Computed values

According to r2SCAN+U, BaErFe4O7 (C2) has a highest spin magnetic moment μ_spin in any atom-centred sphere with 4f moments left out of 3.54 μ_B and a stabilization energy of the best altermagnetic state over the best competing magnetic state of -126 meV per magnetic atom.

According to r2SCAN, HoIr (Pm-3m) has a highest spin magnetic moment μ_spin in any atom-centred sphere with 4f moments left out of 0.19 μ_B.

At the r2SCAN+rVV10 level, Cs2Pr2NpSe6 (C2/m) shows a highest spin magnetic moment μ_spin in any atom-centred sphere with 4f moments left out of 3.06 μ_B.

At the r2SCAN level, Ba2SmReO6 (Fm-3m) shows a highest spin magnetic moment μ_spin in any atom-centred sphere with 4f moments left out of 0.85 μ_B.

At the r2SCAN level, NdMnSbO (P4/nmm) shows a highest spin magnetic moment μ_spin in any atom-centred sphere with 4f moments left out of 4.04 μ_B.